First-principles data

LaInTe2 [#166] by r2SCAN+rVV10 → crystallographic density D_x 5.79 g/cm3, energy relative to competing phases 113 meV per atom, atomization energy per atom 4.19 eV atom⁻¹
MgZn3O4 [#63] by DFT (r2SCAN) → crystallographic density D_x 4.79 g/cm3, energy relative to competing phases 55 meV per atom, atomization energy per atom 4.10 eV atom⁻¹
TlBa2NbO6 [#225] by DFT (r2SCAN) → crystallographic density D_x 7.40 g/cm3, energy relative to competing phases -25 meV per atom, atomization energy per atom 5.56 eV atom⁻¹
LaNiO3 [#57] by DFT (r2SCAN) → crystallographic density D_x 5.88 g/cm3, energy relative to competing phases 139 meV per atom, atomization energy per atom 5.77 eV atom⁻¹ [experimental value: LaNiO3 (rhombohedral, R-3c): density 7.219 g/cm³]
PbZnO2 [#186] by DFT (r2SCAN) → crystallographic density D_x 7.05 g/cm3, energy relative to competing phases 45 meV per atom, atomization energy per atom 3.89 eV atom⁻¹
Li5Hf13N16 [#6] by DFT (r2SCAN) → crystallographic density D_x 11.43 g/cm3, atomization energy per atom 6.63 eV atom⁻¹, density of states at the Fermi level 0.135 per eV per atom
Li2HgSiO4 [Pnma] by DFT (r2SCAN) → crystallographic density D_x 5.65 g/cm3, energy relative to competing phases 21 meV per atom, atomization energy per atom 4.59 eV atom⁻¹
IrGe4 [P3121] by DFT (r2SCAN) → crystallographic density D_x 9.16 g/cm3, energy relative to competing phases 38 meV per atom, atomization energy per atom 4.65 eV atom⁻¹, density of states at the Fermi level 0.23 per eV per atom
V2W [#164] by DFT (r2SCAN) → crystallographic density D_x 11.18 g/cm3, energy relative to competing phases -1 meV per atom, atomization energy per atom 5.82 eV atom⁻¹, density of states at the Fermi level 1.12 per eV per atom
LiGeO2F [#61] by r2SCAN+rVV10 → crystallographic density D_x 4.80 g/cm3, atomization energy per atom 4.78 eV atom⁻¹
TaO(AsO4) [#92] by DFT (r2SCAN) → crystallographic density D_x 5.11 g/cm3, energy relative to competing phases 12 meV per atom, atomization energy per atom 5.79 eV atom⁻¹
HfTi3Sn8O16 [#21] by DFT (r2SCAN) → crystallographic density D_x 5.72 g/cm3, energy relative to competing phases 40 meV per atom, atomization energy per atom 5.52 eV atom⁻¹
Na2LiAgP2O7 [C2221] by r2SCAN+rVV10 → crystallographic density D_x 3.65 g/cm3, energy relative to competing phases 12 meV per atom, atomization energy per atom 4.84 eV atom⁻¹
Ga2Si3O9 [#2] by DFT (r2SCAN) → crystallographic density D_x 5.11 g/cm3, energy relative to competing phases 169 meV per atom, atomization energy per atom 5.75 eV atom⁻¹
TaNbC2 [#194], spin-restricted by DFT (r2SCAN) → crystallographic density D_x 11.10 g/cm3, atomization energy per atom 8.00 eV atom⁻¹, density of states at the Fermi level 0.224 per eV per atom
Zr3Ta2N6 [#166] by DFT (r2SCAN) → crystallographic density D_x 8.76 g/cm3, energy relative to competing phases 156 meV per atom, atomization energy per atom 7.09 eV atom⁻¹, density of states at the Fermi level 0.24 per eV per atom
CdZnSi2As4 [I-4] by DFT (r2SCAN) → crystallographic density D_x 4.89 g/cm3, energy relative to competing phases 11 meV per atom, atomization energy per atom 3.14 eV atom⁻¹
Sr2AuAs [#225] by r2SCAN+rVV10 → crystallographic density D_x 6.87 g/cm3, energy relative to competing phases 37 meV per atom, atomization energy per atom 3.79 eV atom⁻¹
YTa3N6 [#11] by DFT (r2SCAN) → crystallographic density D_x 10.43 g/cm3, energy relative to competing phases 59 meV per atom, atomization energy per atom 7.02 eV atom⁻¹
La3O4 [#164] by DFT (r2SCAN) → crystallographic density D_x 6.19 g/cm3, energy relative to competing phases 22 meV per atom, atomization energy per atom 6.79 eV atom⁻¹
Ba2Pt4CuSb3 [P-4m2] by DFT (r2SCAN) → crystallographic density D_x 10.65 g/cm3, energy relative to competing phases 27 meV per atom, atomization energy per atom 4.61 eV atom⁻¹, density of states at the Fermi level 0.43 per eV per atom
YSc15SnSi15O56 [#167] by DFT (r2SCAN) → crystallographic density D_x 4.43 g/cm3, energy relative to competing phases 84 meV per atom, atomization energy per atom 6.69 eV atom⁻¹
LaLuO3 [#161] by DFT (r2SCAN) → crystallographic density D_x 8.01 g/cm3, energy relative to competing phases 22 meV per atom, atomization energy per atom 7.12 eV atom⁻¹
BaHf2N3 [P63/mmc] by DFT (r2SCAN) → crystallographic density D_x 10.52 g/cm3, energy relative to competing phases 117 meV per atom, atomization energy per atom 6.43 eV atom⁻¹, density of states at the Fermi level 0.19 per eV per atom